Task: estimate the HSE result for Pt on Zn's site in wurtzite ZnO (P63mc) (charge -1, spin 1/2, about Cs symmetry, nucleus: Pt with 3 O at 2.04 to 2.29 Å and 2 Zn at 2.67 to 2.68 Å, part of the defect and with the most spin).
Answer: Voronoi spin population of the atom 0.611 electrons, N_s↑ − N_s↓ in the atom's PAW sphere 0.044 electrons, p-orbital spin population in the atom's PAW sphere 0.007 electrons and d-orbital spin population in the atom's PAW sphere 0.466 electrons

Task: estimate the HSE result for vanadium (V, which isn't a vacancy) on Ga's site in zinc-blende GaAs (F-43m) (charge -1, spin 3/2, about C3v symmetry, nucleus: Ga with 4 As at 2.42 to 2.46 Å, 3.93 Å from the atom with the most spin, mean of 3 alike).
Answer: Voronoi spin population of the atom 0.006 electrons, N_s↑ − N_s↓ in the atom's PAW sphere 0.002 electrons, p-orbital spin population in the atom's PAW sphere 0.001 electrons and d-orbital spin population in the atom's PAW sphere 0.001 electrons

Task: estimate the HSE result for Pb on the Ga site in wurtzite gallium mononitride (P63mc, No. 186) (charge 0, spin 1/2, about C3v symmetry, nucleus: Pb with 4 N at 2.23 to 2.25 Å, part of the defect, 2.25 Å from the atom with the most spin).
Answer: Voronoi spin population of the atom 0.190 electrons, N_s↑ − N_s↓ in the atom's PAW sphere 0.195 electrons, p-orbital spin population in the atom's PAW sphere -0.050 electrons and d-orbital spin population in the atom's PAW sphere 0.001 electrons

Task: estimate the HSE result for B on In's site next to interstitial H in zinc-blende InP (F-43m) (charge 0, spin 1/2, about C3v symmetry, nucleus: In with 4 P at 2.55 to 2.58 Å, 6.67 Å from the atom with the most spin, mean of 3 alike) (remark: this charge is never the stable one).
Answer: Voronoi spin population of the atom 0.008 electrons, N_s↑ − N_s↓ in the atom's PAW sphere 0.003 electrons, p-orbital spin population in the atom's PAW sphere 0.005 electrons and d-orbital spin population in the atom's PAW sphere 0.001 electrons

Q: What does DD-PBE0 on HSE06 geometries give for Rh on the In site in cubic diindium trioxide (charge +1, spin 1/2, on the In site with 6 O at a mean 2.18 Å, about Ci symmetry, nucleus: In with 6 O at 2.11 to 2.29 Å, 3.34 Å from the atom with the most spin, mean of 2 alike)?
A: The Voronoi spin population of the atom is 0.008 electrons.

Task: estimate the HSE result for a pair made of N on the O site and Zr on the La site in hexagonal lanthanum sesquioxide (P-3m1, No. 164) (charge +3, spin 1/2, on the O site with 4 La at a mean 2.39 Å, about C1 symmetry, nucleus: La with 7 O at 2.31 to 2.94 Å and 1 N at 2.70 Å, 2.7 Å from the atom with the most spin).
Answer: Voronoi spin population of the atom 0.021 electrons, N_s↑ − N_s↓ in the atom's PAW sphere 0.001 electrons, p-orbital spin population in the atom's PAW sphere 0.005 electrons, d-orbital spin population in the atom's PAW sphere 0.006 electrons and atomic f spin population ρ_f (PAW sphere) 0.004 electrons

Task: estimate the HSE result for a P antisite on the Ga site in zinc-blende gallium monophosphide (F-43m, No. 216) (charge -1, spin 1/2, about C3v symmetry, nucleus: Ga with 4 P at 2.35 to 2.37 Å, 3.11 Å from the atom with the most spin, mean of 3 alike).
Answer: Voronoi spin population of the atom 0.005 electrons, N_s↑ − N_s↓ in the atom's PAW sphere -0.002 electrons, p-orbital spin population in the atom's PAW sphere -0.005 electrons and d-orbital spin population in the atom's PAW sphere 0.006 electrons

Task: estimate the HSE result for W on the Zr site in m-zirconium(IV) oxide (charge 0, spin 1, about C1 symmetry, nucleus: Zr with 7 O at 2.05 to 2.28 Å, 3.44 Å from the atom with the most spin).
Answer: Voronoi spin population of the atom 0.008 electrons, N_s↑ − N_s↓ in the atom's PAW sphere 0.002 electrons and d-orbital spin population in the atom's PAW sphere 0.006 electrons

Q: What does PBEsol on HSE06 geometries give for W on Hf's site in HfZrO4 (Pc) (polar orthorhombic phase, Hf and Zr in alternate (001) planes, charge -1, spin 3/2, about C1 symmetry, nucleus: Hf with 7 O at 2.04 to 2.24 Å, 3.42 Å from the atom with the most spin)?
A: The Voronoi spin population of the atom is 0.011 electrons.

Task: estimate the r2SCAN on HSE06 geometries result for a pair made of In on the Hf site and the Li interstitial in m-hafnium(IV) oxide (charge -1, spin 1/2, about C1 symmetry, nucleus: Hf with 7 O at 2.07 to 2.24 Å and 1 Li at 2.53 Å, with the most spin) (remark: this charge is never the stable one).
Answer: Voronoi spin population of the atom 0.278 electrons

Task: estimate the DD-PBE0 on HSE06 geometries result for Ti on the Hf site in zircon-type hafnium(IV) silicate (charge -1, spin 1/2, about D2d symmetry, nucleus: Ti with 8 O at 2.12 to 2.27 Å, part of the defect and with the most spin).
Answer: Voronoi spin population of the atom 0.924 electrons

Q: What does PBEsol on HSE06 geometries give for P on Si's site next to interstitial H in ZrSiO4 (I41/amd) (charge -1, spin 1/2, about C1 symmetry, nucleus: Si with 4 O at 1.62 to 1.63 Å, 3.01 Å from the atom with the most spin) (remark: this charge is never the stable one)?
A: The Voronoi spin population of the atom is 0.001 electrons.